LDA predicts that a neutral Al-on-Y antisite in YGa2AlN4 (Pmm2) (32-atom cell, from the pure elements) (remark: doubtful: it includes the strain energy of another functional's geometry) has a ΔEf of 0.23 eV.
HISS gives CsGaBiH (P3m1, no. 156) a theoretical min. direct gap of 0.584 eV and a direction-averaged hole mass mh (harmonic mean) of 0.077 m_e.
LDA predicts that Ba2Zn6In (P-3m1) has an E_f of -0.13 eV atom⁻¹.
HSE06 gives the (010) surface of YRhGa (Pnma) (8.5 Å film) (remark: doubtful: it includes the strain energy of another functional's geometry) a specific surface energy of 1.45 J/m^2.
PBEsol predicts that a neutral Hg-on-Cd antisite defect (Hg_Cd) (next to 3 Se and 1 Te) in Cd2HgSeTe2 (P3m1, no. 156) (36 atoms per supercell, pure elements as reference) has a ΔEf of 0.65 eV.
PBEsol gives MnCoPt6Pd2Ni2 (Pm, no. 6) a density ρ of 16.23 g/cc, an average distance from each atom to its closest neighbor of 2.619 Å, a unit-cell edge length a of 4.634 Å, a lattice parameter b of 2.720 Å, a unit-cell edge length c of 13.11 Å and a lattice angle β of the conventional cell of 91.07 °.
r2SCAN gives ScIn2CrO6 (R3, no. 146) a magnetization M of 0.30 μ_B/atom.
evGW@r2SCAN gives a neutral vacancy on the O sublattice (V_O) (site 1 of 3) in BaGeAs2O8 (C2/m, no. 12) (calculated in a cell of 36 atoms) a theoretical largest gap near EF of 5.749 eV and a theoretical ε(lowest unoccupied) − ε(highest occupied) of 5.749 eV.